First-principles data

We ran DFT-r2SCAN on CaCu5-type YNi₅ and found that its D(E) averaged from about 0.4 eV below to about 0.4 eV above E_F is 0.850 states/eV per atom, its spin polarization near E_F is -49.12 % and its max. atomic spin moment m_s is 0.447 Bohr magnetons.
When Cs3KPt2C4 (space group P3m1) is calculated with DFT-r2SCAN (remark: doubtful), the harmonic mean of the directional hole effective masses is 0.388 m_0.
We ran DFT (LDA) on ordered In₀.₅Ga₀.₅Se (space group #164) and found that its formation energy from the elements is -0.48 eV atom⁻¹.
We ran DFT-r2SCAN on K₂H₄PN (space group #6) and found that its formation energy from the elements is -0.37 eV atom⁻¹.
When the (010) facet of TiMo (space group #67) (4.5 Å thin film) is calculated with DFT (LDA), the D(E) averaged from about 0.2 eV below to about 0.2 eV above E_F is 1.723 states/eV per atom.
We ran DFT-r2SCAN on the (110) facet of TiCoNiAl (space group #99) (6.2 Å thin film) and found that its D(E) averaged from about 0.2 eV below to about 0.2 eV above E_F is 0.654 states/eV per atom.
When the (001) surface of Al4GeO8 (space group C2/m) (15.1 Å film) is calculated with PBE0@PBE, the valence band maximum below the vacuum level is 8.35 eV.
We ran DFT-r2SCAN on the (110) surface of chalcopyrite CuGaSe2 (space group I-42d) (9.8 Å film) (remark: doubtful: it includes the strain energy of another functional's geometry) and found that its γ_surf is 0.43 J/m^2.
When the (001) facet of Li₉Bi₂Sb (space group #71) (21.0 Å thin film) is calculated with r2SCAN+D3(BJ), the valence band maximum below the vacuum level is 4.04 eV.
We ran PBE0@PBE on an isolated sheet of Sn₃ZnO₄ (space group #107) (1-layer) (remark: doubtful) and found that its electron affinity is 2.08 eV.
When BaCd2P2 (space group P-3m1) is calculated with DFT-PBE, the volume is 26.1 Å3/atom.
When Mg₂Cd₂SeTe₃ (space group #8) is calculated with DFT-r2SCAN, the lattice constant a is 16.70 Å, the lattice constant b is 4.522 Å, the unit-cell edge length c is 7.814 Å and the interaxial angle β in the conventional cell is 117.8 °.
When a neutral aluminum-on-bismuth antisite in Al2SbBi (space group P-4m2) (32-site supercell, all Δμ = 0 relative to the elemental phases) is calculated with RPBE (remark: doubtful: it includes the strain energy of another functional's geometry), the defect formation enthalpy ΔH_f is 1.13 eV.
When Ca₃ZnF₈ (space group #221) is calculated with HSE06@PBE, the computed VBM–CBM gap is 7.44 eV.
We ran DFT-r2SCAN on ordered PbTe₀.₇₅Se₀.₂₅ (space group #47) and found that its Voigt–Reuss–Hill shear modulus is 26.68 GPa, its polycrystalline Young's modulus (Hill) is 66.58 GPa, its Poisson's ratio (Voigt–Reuss–Hill average) is 0.247, its longitudinal wave speed c_L in a polycrystal is 3.157 km s⁻¹, its v_t (polycrystal) is 1.829 km s⁻¹ and its Debye characteristic temperature from elastic data is 187.3 K.
When the (110) surface of Cu (space group Fm-3m) (9.0 Å film) is calculated with DFT-PBEsol (remark: doubtful: it includes the strain energy of another functional's geometry), the γ_surf is 1.85 J/m^2. Measurements on Cu (Fm-3m) find a mean surface energy of 1.73 J/m² (at high temperature, in vacuum or inert gas, zero creep).
We ran DFT-PBEsol on MoWO4 (space group Pc) and found that its volume is 10.9 Å3/atom.
When the (100) surface of TiTaSi4 (space group C2/m) (20.4 Å film) is calculated with DFT-PBEsol, the D(E) averaged from about 0.2 eV below to about 0.2 eV above E_F is 0.532 states/eV per atom.
We ran HSE06@PBE on Al₆As₂PSb₃ (space group #8) and found that its computed VBM–CBM gap is 1.09 eV.
We ran DFT-PBE on the (10-10) surface of In2BiTe3 (space group P-3m1) (11.5 Å film) (remark: doubtful: it includes the strain energy of another functional's geometry) and found that its γ_surf is 0.26 J/m^2.
When the (110) surface of Ta2W (space group P4/mmm) (6.9 Å film) is calculated with DFT-PBE, the D(E) averaged from about 0.2 eV below to about 0.2 eV above E_F is 1.174 states/eV per atom.
When the (100) facet of ordered Cs₀.₅Rb₀.₅O (space group #44) (4.2 Å thin film) is calculated with PBE+D3, the computed VBM–CBM gap is 0.99 eV.
We ran DFT-r2SCAN on the (100) facet of Au₅CuSn₆ (space group #12) (6.6 Å thin film) (remark: doubtful) and found that its D(E) averaged from about 0.2 eV below to about 0.2 eV above E_F is 0.300 states/eV per atom.
We ran DFT (LDA) on a Cl substitutional on Se (Cl_Se) (next to 3 Mo) in ordered W₀.₅Mo₀.₅Se₂ (space group #187) ((0001)-oriented, in-plane biaxial strain of -1.6%, 1 of 16 sites doped) (remark: doubtful: it includes the strain energy of another functional's geometry) and found that its substitution energy is 0.20 eV.